[HSE06+SOC] InBi (space group P4/nmm), hole-type charge carriers: Seebeck coefficient at 300 K (doping 1e+18 per cm³) = 35 μV/K, Seebeck coefficient at 300 K (doping 1e+19 per cm³) = 35 μV/K, Seebeck coefficient at 300 K (doping 1e+20 per cm³) = 33 μV/K, Seebeck coefficient at 300 K (doping 1e+21 per cm³) = 20 μV/K